First-principles data

Os3RuP8 (space group C2/m) was studied in DFT (PBEsol), where its mean distance from Ru to its 6 nearest neighbours equals 2.358 Å and its mean distance from Os to its 6 nearest neighbours equals 2.363 Å.